Calculated properties

[CCSD(T)//ωB97X-D3(BJ)] Mg(OH)(g) + e⁻ → Mg(g) + OH⁻(g) (remark: not checked against measurements): thermodynamic threshold (T = 0 K) = 1.33 eV
[transition-state theory on rev-vdW-DF2//r2SCAN+rVV10] NH2/NH-terminated amorphous Si3N4 (4.3 NH2/nm², 4.3 NH/nm²), reaction N-H* + Hf(MeCp)2Me2 → N-Hf(MeCp)2Me* + CH4 (Hf(MeCp)2Me2 = dimethylbis(methylcyclopentadienyl)hafnium) at a full inhibitor layer of acetic acid (bound by AcOH + NH2* → C2H3O2* + NH3; 4.3 per nm²), less one molecule per cell,, cell footprint 1.16 nm², gas pressure set to 10 Pa (remark: not checked against measurements; crowded by its periodic images; its edge-sharing tetrahedra may be unusually reactive; one patch of a glass that a learned potential made; the slab has a lower form; with estimated vibrations): log10 of the forward rate constant from the adsorbed state (s⁻¹) at 250 °C = -5.6
[r2SCAN+rVV10] RuAl(110)/Pca2_1-ZrO2(001)/RuAl(110) heterostructure under short-circuit boundary conditions, 8 cation planes thick, CsCl-type RuAl strained to fit the film, abrupt single-domain model, polarization counted from cubic fluorite, at the interface that the polarization points toward (remark: not checked against measurements): interfacial Zr–Ru contact density (Zr in the film, Ru in the electrode) = 16.3 per nm², length of the shortest contact between zirconium in the film and ruthenium in the electrode = 2.60 Å, average Zr(film)–Ru(electrode) contact distance = 3.10 Å, interfacial Zr–Al contact density (Zr in the film, Al in the electrode) = 13.8 per nm², length of the shortest contact between zirconium in the film and aluminum in the electrode = 2.85 Å, average Zr(film)–Al(electrode) contact distance = 3.12 Å
[HSE06-D3(BJ)//r2SCAN+rVV10] Cl/Si(111), reaction GeH4(g) + Cl* → GeH3* + HCl(g) (exchange with a surface group; the two bonds swap partners) at a surface Si atom, cell area 1.15 nm² (remark: not checked against measurements): binding energy of the reactant to the surface (negative if bound) = -0.18 eV, reaction energy with reactants and products at infinite separation = 0.38 eV, ΔE_rxn from separated reactants to products still adsorbed on the surface = 0.19 eV, desorption energy E_des of the gaseous product = 0.18 eV
[r2SCAN meta-GGA] amorphous indium gallium zinc oxide with an atomic ratio of In:Ga:Zn = 3:1:2, O atom (bonded to 2 In and 1 Zn; 3.96 Å from the defect) at an O vacancy holding one H (charge +1; as H on metal; the missing O was bonded to 2 In and 2 Zn; nearest metals Zn at 1.9 Å, In at 2.1 Å, In at 2.9 Å, Zn at 3.1 Å and Ga at 3.1 Å) (remark: not checked against measurements; a learned potential made the glass; without the cell's charged background, about 0.2 eV higher per unit of positive charge; with the core hole its sign may differ): initial-state O 1s core-level shift (CLS) from the mean O binding energy in the defect-free film = 0.09 eV, initial-state O 1s core-level shift (CLS) from the same atom's binding energy in the pristine structure = 0.28 eV
[optB88-vdW//rev-vdW-DF2] surface reaction CHCHCHCHCHC_ads → CHCHCCHCHC_ads + H_ads on single-crystal Ni(111) (remark: the same calculation in rev-vdW-DF2 missed its lab check): forward activation barrier from the adsorbed reactant = 0.70 eV
[rev-vdW-DF2] AlEt3 adsorbed on bare W(110), coverage 0.88 per nm², reacted: split into AlC2H5 (on W) and 2 × C2H5 (on W), 2 Al-C bonds opened (remark: the same calculation in r2SCAN+rVV10 missed its lab check; counts from the monomer, though the vapour can be largely dimers; other products may be lower): adsorption energy of the reacted state relative to the gas-phase molecule (negative if exothermic) = -3.52 eV
[r2SCAN ΔSCF] zincite (zinc monoxide), substitutional Li on the Zn site next to an O monovacancy (LiZn–VO), charge +1, atom: Zn with 3 O at 1.89 to 1.90 Å, 2.4 Å from the defect (remark: such values missed their lab check, which had only other elements): change in zinc 2p binding energy from its perfect-crystal value = 1.38 eV, initial-state term of ΔEB(Zn 2p) (defective minus perfect crystal) = 1.60 eV, final-state contribution to the Zn 2p core-level shift relative to the perfect crystal = -0.22 eV
[PBEsol on rescaled r2SCAN geometries] Ir (iridium) [No. 225], suspended 1.23 nm diameter [100]-oriented nanowire, 32 atoms per unit cell (remark: this method missed its lab check on elements' work functions): work function Φ = 5.11 eV
[r2SCAN+rVV10] anatase TiO2 supercell of 8 formula units with 1 Ti replaced by Sc and 1 H added interstitially, minimum-energy configuration among those tried, stress σ = 0, SG Cm, ideal anatase axes a ≤ b (remark: not checked against measurements): a = 3.796 Å, cell parameter along the b axis = 3.806 Å, lattice parameter c = 9.665 Å, volume per f.u. = 34.91 Å³, largest departure of a unit-cell angle from 90° = 0.2 degrees
[CCSD(T)//ωB97X-D3(BJ)] the gas-phase dissociative electron attachment e⁻ + Ru(allyl)Br → RuBr⁻ + allyl (remark: not checked against measurements): thermodynamic threshold (T = 0 K) = 1.68 eV
[HSE06 hybrid DFT] HfO2, tetragonal, S.G. P42/nmc, 3.12% of cation sites occupied by Te, stress-free, Hf31TeO64 SQS supercell, one configuration (remark: not checked against measurements; the tetragonal cell is distorted, and is tetragonal only on average; the cell is held, and may deform if free): mean electronic dielectric constant = 4.46
[rev-vdW-DF2] elementary step MoH2* + H* → MoH* + H2* on β-Mo2N(001) with mixed Mo/N termination (remark: this method missed its lab check): E_act vs. separately adsorbed reactants = 0.97 eV
[PW6B95-D3(BJ)//ωB97X-D3(BJ)] reactant complex of the gas-phase reaction HfCp2Cl2 + SiH(OSiH3)3 → Hf(Si(OSiH3)3)CpCl2 + CpH, singlet; second reactant: a molecular model of a hydride; surface modeled: silica (remark: not checked against measurements): 298 K enthalpy referenced to the isolated reactants = -34.1 kJ/mol
[rev-vdW-DF2//r2SCAN+rVV10] bare TiN(100), reaction Mo(NtBu)2(NMe2)2 → Mo(NtBu)2(NMe2)* + NMe2* (Mo(NtBu)2(NMe2)2 = bis(tert-butylimido)bis(dimethylamido)molybdenum) at a full inhibitor layer of acetylacetone (enol) (bound by Hacac → C5H7O2* + ½ H2; 3.4 per nm²), less one molecule per cell,, 1.78 nm² cell (remark: not checked against measurements; an unconfirmed saddle): ΔETS (vs. separated reactants) = 1.95 eV, surface reaction barrier starting from the adsorbed state = 2.51 eV, ΔETS = ETS(with inhibitor) − ETS(without inhibitor), best site on each surface = 4.13 eV
[B2GP-PLYP-D3(BJ)//ωB97X-D3(BJ)] the gas-phase ion-pair formation e⁻ + MoO2Cl(OMe) → MoO2(OMe)⁺ + Cl⁻ + e⁻ (remark: not checked against measurements): thermodynamic threshold (T = 0 K) = 9.23 eV
[ωB97M-V//ωB97X-D3(BJ)] gas-phase electron-impact dissociative ionization AlH(NH3) + e⁻ → NH3⁺ + AlH + 2e⁻ (remark: not checked against measurements): thermodynamic threshold (T = 0 K) = 10.60 eV
[r2SCAN meta-GGA] vacant O site near the junction of GeO2 with the (001) surface of Ge, 0.1 Å deep in the a-GeO2 layer measured from interface 2, bonded to 2 Ge (remark: one site in one model; shallow levels aren't counted): q for all EF within the Ge band gap = 0.00 e
[HSE06 hybrid DFT] a-InGaO (In:Ga = 1:5), O vacancy (charge +1; the missing O was bonded to 3 Ga; nearest metals Ga at 1.5 Å, Ga at 1.9 Å, Ga at 2.1 Å, Ga at 3.2 Å and Ga at 3.5 Å) (remark: not checked against measurements; a learned potential made the glass): energy relative to the average of the states with one more and one fewer electron (positive means this form is never stable) = 1.47 eV
[binary-encounter-Bethe (BEB) theory on Hartree-Fock orbitals with an ωB97M-V threshold] gaseous GeH3(NEt2), name: (diethylamino)germane (remark: not checked against measurements): k_ion (Maxwellian electrons, kBT = 2 eV) = 5.1e-16 m³/s, k_ion (Maxwellian electrons, kBT = 3 eV) = 3.6e-15 m³/s, k_ion (Maxwellian electrons, kBT = 5 eV) = 2.2e-14 m³/s, k_ion (Maxwellian electrons, kBT = 10 eV) = 1.2e-13 m³/s
[HSE06 ΔSCF] SiO2 on (001) silicon (model 3), Si atom (bonded to 1 F at 1.61 Å and 3 Si at 2.36 to 2.42 Å; bonded to the added F; 0.8 Å into the Si from the interface) at a Si dangling bond (backed by three Si) with added F (charge 0; 0.1 Å into the Si from the interface) in a stack (remark: atoms' shifts narrowly missed their lab check; one small model of the interface; the frozen core made Si's shifts 12% too large in test molecules): Si 2p binding energy minus its mean over interior atoms of the silicon without the defect = 1.24 eV
[r2SCAN meta-GGA] missing oxygen atom in amorphous In-Ga-Zn oxide with In, Ga and Zn in the atomic ratio 1:3:6, EF at CBM, ½O2 as reference state, 154-atom structure no. 2 (remark: a learned potential made the glass; not checked against measurements): formation energy at the most stable site in charge state 0 = 2.80 eV
[r2SCAN+rVV10] polar orthorhombic (Pca21) ZrO2 with Ge on 9.38% of the cation sites, stress-free, one quasi-random Zr29Ge3O64 cell, uniform polarization reversal with oxygen crossing the cation planes, through Pbcm (remark: the polar phase is strongly distorted): average anion displacement during polarization switching, measured against the cations = 0.876 Å, path-averaged dynamical charge of the anion = -2.02 e
[DFT (PBEsol)] wurtzite aluminium nitride, substitutional P on the N site next to a N monovacancy (PN–VN), in the energetically most favorable arrangement on its migration route (remark: a rival form or path lies close; not checked against measurements): lowest principal value of the elastic dipole tensor for q = +1, EF = E_VBM (positive = expansive) = 13.9 eV, second-largest principal value of the elastic dipole tensor Pij at q = +1 with the Fermi level at the valence band edge (positive sign for expansion) = 14.7 eV, P_max(q = +1, EF = E_VBM), largest eigenvalue of the elastic dipole tensor (positive = expansion) = 21.0 eV
[harmonic transition-state theory on RPBE//rev-vdW-DF2] elementary step SiICH3* → SiCH3* + I* on Si-terminated MoSi2(10-11) (hexagonal phase): 200 °C forward rate constant, log10(k/s⁻¹) = 10.5, 300 °C forward rate constant, log10(k/s⁻¹) = 10.9, 400 °C forward rate constant, log10(k/s⁻¹) = 11.2
[r2SCAN+rVV10 with PBEsol's Born charges and ε∞] perovskite BaZrO3, (001) film at -3% biaxial strain, space group I4/mcm, pseudocubic axes a ≤ b, single domain at 0 K and fixed strain (remark: not checked against measurements): ⟨εs⟩ = 41.1, static out-of-plane permittivity = 67.1, static κ along the a axis = 28.1, static dielectric constant along b = 28.1, total (ionic + electronic) dielectric constant in the c direction = 67.1
[r2SCAN on r2SCAN+rVV10 geometries] bare NiSi(010), in the setting Pnma, whose b is the shortest axis, surface Ni atom (bonded to 4 Si, and to I of the adsorbate; level with the adsorbate-free surface's top heavy atom; one of 4 alike) beside reacted SiI4 (split into I2Si (on Ni and Si) and 2 × I (on Ni and Si)), coverage 0.89 per nm² (remark: the thin slab distorts; the surface is metastable, as it has a lower form; other products may be lower): ground-state Bader charge of Ni = -0.40 e, Bader charge of Ni with the core hole (hole charge included) = -0.01 e, spread of initial-state Ni 2p3/2 binding-energy shifts over like sites (maximum minus minimum) = 0.27 eV
[scalar-relativistic r2SCAN] isolated neutral N–Bi atom pair, lowest electronic state found, relative to the separated-atom limit (remark: not checked against measurements; lacks spin-orbit coupling, which matters here): E_int at R = 1.4 Å = 8.115 eV, E_int at R = 1.5 Å = 3.047 eV, E_int at R = 1.6 Å = 0.036 eV, E_int at R = 1.8 Å = -2.392 eV, E_int at R = 2 Å = -2.576 eV
[LAK on r2SCAN geometries] amorphous indium gallium zinc oxide with an atomic ratio of In:Ga:Zn = 3:1:1, In atom (bonded to 6 O; 2.90 Å from the defect) at interstitial H (charge +1; as a hydroxyl; nearest metals Ga at 2.5 Å, Zn at 2.6 Å, In at 2.7 Å, In at 2.9 Å and In at 3.1 Å) (remark: such values missed their lab check, which had only other elements; a learned potential made the glass): ¹¹⁵In quadrupole coupling C_Q (eQV_zz/h) = -226 MHz
[HSE06 hybrid DFT] NaSi6 [No. 63], r2SCAN-optimized geometry with lattice parameters a < b < c: Sharvin conductance per unit area through the (111) plane = 0.416 ×10¹⁵ S/m²
[r2SCAN + T-matrix and Boltzmann transport] C (carbon) [No. 227], La at a substitutional site (LaC), q = +1, n_def = 1 × 10²⁰ cm⁻³, no scattering by free carriers (remark: this method missed its lab check on dopants that give free carriers): relative decrease in lattice thermal conductivity κL at room temperature = 84 %, defect-induced thermal resistivity at room temperature = 2.3 m K/kW
[HSE06 on r2SCAN geometries] a-InGaZnO4 cooled at a rate of 270 × 10¹² K/s, In atom (bonded to 6 O; 3.59 Å from the defect) at an O vacancy (charge +2; the missing O was bonded to 1 In, 1 Ga and 2 Zn; nearest metals Zn at 1.6 Å, In at 2.3 Å, Zn at 2.3 Å, Ga at 2.7 Å and In at 3.4 Å) (remark: such values missed their lab check, which had only other elements; a learned potential made the glass): ¹¹⁵In quadrupole coupling C_Q (eQV_zz/h) = 177 MHz